Simulation summary

We ran MS-B86bl on ordered In0.2Al0.8As0.6Sb0.4 (Cm) (remark: doubtful: it includes the strain energy of another functional's geometry) and found that its formation energy is -0.33 eV per atom. We ran PBEsol on a (1 0 0)-oriented surface of BeAg2SnSe4 (I-4) (14.7-Å-thick slab) (remark: doubtful: the k-mesh, or the interpolation on it, may be too coarse) and found that its work function is 5.27 eV. We ran HSE06 on CdZn5Se4TeS (P3) (remark: doubtful: it includes the strain energy of another functional's geometry) and found that its energy of mixing from CdZn5Se4Te2 and CdZn5Se4S2 in the P31m structure is -1.560 meV/atom. We ran r2SCAN on a gold-on-nickel substitution (site 2 of 5) in TiNi12Sb3 (P4/mmm) (dopant: Au, 4.17%) and found that its density of states within about 0.4 eV of the Fermi level is 0.697 states/eV per atom.